compound	symmetry	system	theory	remark	calculated band gap [eV]
TiZr3S4Se4	P3m1	-	M11-L	-	0.30
Mn6C2O	P42/mnm	-	HSE06	doubtful: the cell isn't fully relaxed	0.00
W2VS3Se3	Cm	+3% biaxial strain in the (100) plane	rev-vdW-DF2	-	0.00
Li7TaO6	R3	-0.5% biaxial strain in the (10-10) plane	GW (G₀W₀@r2SCAN)	-	7.00
CdMg2ZnS4	P3m1	P3m1 order with 30% unlike pairs	B3PW91	-	3.35
Cs2ZnCl3F2	Amm2	-0.5% uniaxial strain along [010]	r2SCAN	-	0.00
Ti3Si5C8	P3m1	-	r2SCAN+rVV10	-	0.00
HfAuGa	P-62m	on the lattice of HfRhGa	HSE06	-	0.00
Cu3Al5	C2/m	at 16 GPa	r2SCAN+D3(BJ)	-	0.00
Re3Si	Fm-3m	on the lattice of Ti3Si	optB86b-vdW	-	0.00
SiH3F	P21/c	+1.5% shear strain between [001] and [010]	DD-r2SCANH	-	10.52
EuPd2Si2	P4/nmm	-	r2SCAN+SOC	-	0.00